an extra O atom in amorphous W64B20N16, in one cell, at the highest saddle of the easiest endless path, with nearby atoms W 1.97, W 2.03, W 2.18 Å away
functional: r2SCAN
remark: a learned potential made the glass
O imaginary frequency, lowest of 3 modes, frozen-host approximation: 248 cm⁻¹
O vibrational frequency (host atoms fixed, middle of three modes): 520 cm⁻¹
vibration frequency of the stiffest of the three oxygen modes in a static host: 571 cm⁻¹